## rutile VO₂
a test of r²SCAN+U's magnetic order (no splitting calculated) results
HSE06 mean altermagnetic band splitting: 0.000 eV

## Se4O4 [I4]
r²SCAN+rVV10 results
average volume per atom: 21.4 Å³/atom

## LaNi₆Cr₇O₁₈ [R3̄, no. 148]
HSE06 results
theoretical direct band gap: 4.47 eV
mass per unit volume: 5.96 g/cm^3
energy relative to competing phases: 63 meV per atom

## SrAu₅Al₂As [P2₁/m, no. 11]
r²SCAN results
mass per unit volume: 11.05 g/cm^3
energy relative to competing phases: 40 meV per atom
cohesive energy of the solid: 3.75 eV per atom
density of states at the Fermi level: 0.22 per eV per atom

## AgTiNbO₅ [I4/mmm, no. 139]
r²SCAN results
total magnetic moment per atom: 0.00 μB per atom

## Mn₂Al₃ [P4₁32, no. 213], (310) face
r²SCAN results
surface energy γ: 1.56 J/m^2

## ArSe₂ [C2/c, no. 15]
r²SCAN+rVV10 results
mass per unit volume: 3.26 g/cm^3
energy relative to competing phases: 49 meV per atom
cohesive energy of the solid: 1.79 eV per atom

## NbFe₂ [P6₂22, no. 180], (101̄0) face
r²SCAN+rVV10 results
surface energy γ: 2.60 J/m^2

## Ba₃NiO₅ [I4/mcm, no. 140]
r²SCAN results
mass per unit volume: 5.97 g/cm^3
energy relative to competing phases: 73 meV per atom
cohesive energy of the solid: 5.02 eV per atom
density of states at the Fermi level: 0.38 per eV per atom

## FeCoP [P6̄2m, no. 189]
OFR2 results
total magnetic moment per atom: 0.70 μB per atom

## ThTe2I2 [C2/m], light: 520, lifetime: 1, gap: HSE06, bands: semilocal
AMSET (on r²SCAN's bands) results
electron mobility (μe) of the cell's absorber: 27.5 cm²/Vs
hole mobility in the cell: 4.8 cm²/Vs

## Sr₂FeCo₃Si₄ [Cm, no. 8]
r²SCAN results
average volume per atom: 16.7 Å³/atom

## HfRu₂Te₆ [Pnnm, no. 58]
r²SCAN+rVV10 results
average volume per atom: 25.1 Å³/atom

## CuPd₂O₃ [Cmme, no. 67]
r²SCAN+U results
E_form: -0.72 eV per atom

## ScGaN₂ [P3m1, no. 156]
r²SCAN results
G-modulus: 94 GPa
Young's modulus E: 240 GPa

## Zn₄P₂S [P4₃2₁2, no. 96]
r²SCAN+rVV10 results
total magnetic moment per atom: 0.00 μB per atom

## PbZr₃O₂ [P4̄m2, no. 115]
r²SCAN+rVV10 results
E_form: -2.00 eV per atom

## LaCuSiTe₄ [P3₂, no. 145]
r²SCAN+rVV10 results
total magnetic moment per atom: 0.00 μB per atom

## Nb2Mo2Mn8InAlSn2 [P4/mmm]
r²SCAN results
site magnetic moment (max.): 3.51 μB
net magnetization: 1.01 T
spin polarization ratio at the Fermi energy (absolute value): 34 %
lowest energy among non-FM spin configurations, referenced to FM: 100 meV per magnetic atom

## BaSrCu₂O₄ [P4₂/nnm, no. 134]
r²SCAN+U results
average volume per atom: 14.4 Å³/atom

## Nd₂CuAlO₆ [P2₁/c, no. 14]
r²SCAN results
mass per unit volume: 7.12 g/cm^3
energy relative to competing phases: 47 meV per atom

## Y2Zn2O5 [Pna21]
r²SCAN results
theoretical direct band gap: 2.97 eV

## ZrNbSe [P4/nmm, no. 129]
r²SCAN results
average volume per atom: 20.8 Å³/atom

## Cs₂S [Fm3̄m, no. 225]
HSE06 results
theoretical bandgap energy: 2.86 eV

## CuNiO₂ [Cmme, no. 67], (010) face
r²SCAN+U results
remark: may be polar
surface energy γ: 1.18 J/m^2

## MgNpRuO₆ [P3̄1c, no. 163]
r²SCAN results
average volume per atom: 11.5 Å³/atom

## Sr₂Nb₅O₉ [P4/mmm, no. 123]
r²SCAN results
bulk elastic modulus: 198 GPa

## Ta₂ReSi [P4₂/nbc, no. 133]
r²SCAN results
average volume per atom: 15.7 Å³/atom

## Cu2ZnGe2 [P-3m1]
r²SCAN results
E_form: -0.02 eV per atom

## CsCuZnF₆ [Cm, no. 8]
r²SCAN+U results
bulk elastic modulus: 61 GPa

## BaMg₂Te₃ [Cmcm, no. 63]
r²SCAN+rVV10 results
average volume per atom: 31.6 Å³/atom

## α-cristobalite SiO₂ [P4₁2₁2, no. 92]
PBE0 results
E_form: -2.93 eV per atom
expt.: formation enthalpy -909.5 kJ/mol (α-cristobalite, 298 K)